Within r2SCAN, the (110) facet of Pt₈Hf [I4/mmm, #139] is found to have an electron work function of 5.38 eV.
Within r²SCAN+rVV10, the (112̄0) facet of Al₂Fe₃Ge [P6₃/mmc, #194] is found to have an electron work function of 3.94 eV.
Within r2SCAN, the (111) facet of TiAl3-type TlPd₃ is found to have an electron work function of 4.52 eV.
Within r²SCAN+rVV10, the (100) surface of Ca2Mg [Pnma] is found to have an electron work function of 2.81 eV.
Within r2SCAN, the (112) facet of Be₄Ti [I4/mmm, #139] is found to have an electron work function of 4.81 eV.
The (101̄) facet of NiGeSb [P2₁/c, #14] (ISPIN = 1) was studied in r2SCAN, where its electron work function equals 4.60 eV.
The (101) facet of MnCo₂Ge [P4/mmm, #123] was studied in r2SCAN, where its electron work function equals 4.53 eV.
Within LDA, the (130) facet of BiZr [Cmcm, #63] is found to have an electron work function of 4.35 eV.
The (10-1) surface of Ta2Se3 [P21/m] was studied in r²SCAN+rVV10, where its electron work function equals 4.61 eV.
The (131̄) facet of TiGeSi [C2/c, #15] was studied in LDA, where its electron work function equals 4.41 eV.
Within r2SCAN, the (001) facet of GdLaO₂ [I4₁/amd, #141] is found to have an electron work function of 3.14 eV.
Within r²SCAN+rVV10, the (100) facet of Mo₇Nb₃ [C2/m, #12] is found to have an electron work function of 3.97 eV.